We ran PBE on CdSe (Fm-3m) (+2.4% uniaxial strain along [111]) (remark: doubtful) and found that its near-Fermi-level density of states (DOS, window half-width ≈ 0.2 eV) is 0.183 states/eV per atom.

We ran PW91 on NbAsI (P-6m2, hexagonal) (remark: doubtful) and found that its near-Fermi-level density of states (DOS, window half-width ≈ 0.2 eV) is 0.477 states/eV per atom.

When η-Cu2In (P63/mmc) is calculated with PBEsol, the near-Fermi-level density of states (DOS, window half-width ≈ 0.2 eV) is 0.193 states/eV per atom.

When NbRuMo (P3m1, trigonal) is calculated with WC, the near-Fermi-level density of states (DOS, window half-width ≈ 0.2 eV) is 1.214 states/eV per atom and the average Fermi velocity is 3.839 10⁵ m/s.

We ran WC on CaCd2 (Imma) and found that its near-Fermi-level density of states (DOS, window half-width ≈ 0.2 eV) is 0.602 states/eV per atom.

When MnFeNi6 (P4/mmm) is calculated with r2SCAN, the near-Fermi-level density of states (DOS, window half-width ≈ 0.2 eV) is 0.476 states/eV per atom, the near-EF spin polarization is -34.40 % and the maximum local spin moment is 3.682 μB.

We ran PBE+rVV10L on Au2As2S3TeSe2 (Cm) and found that its near-Fermi-level density of states (DOS, window half-width ≈ 0.2 eV) is 0.371 states/eV per atom.

We ran PBEsol on CaY2CrO6 (R-3, rhombohedral) (at 8 gigapascals) and found that its near-Fermi-level density of states (DOS, window half-width ≈ 0.2 eV) is 0.530 states/eV per atom, its near-EF spin polarization is 100 % and its maximum local spin moment is 1.826 μB.